{"formula": "O vacancy close to the interface of polar 4H-SiC surfaces with nitrided SiO2", "case": "depth 3.9 Å in a-SiO2 from interface 1, Si-face 4H-SiC(0001)/nitrided SiO2, site bound to 2 Si", "xc": "HSE", "remark": "one site in one model", "net spin moment of the cell at charge +1 [μB]": 1, "d_min(Si–Si) across the vacancy, q = +1 [Å]": 3.69, "largest local magnetic moment by Hirshfeld analysis, on Si, charge state +1 [μB]": 0.67}
{"formula": "a vacancy of Se beside a vacancy of Se in the same plane in free-standing monolayer 2H-WSe2", "xc": "HSE", "remark": "such sites, shapes and spins missed their lab check", "net spin magnetic moment (q = 0) [μB]": 0.0, "net spin magnetic moment (q = -1) [μB]": 1, "net spin magnetic moment (q = -2) [μB]": 0.0}